When MgIr₈ (I4/mmm) is calculated with DFT-r2SCAN, the mean atomic volume is 14 Å³ per atom.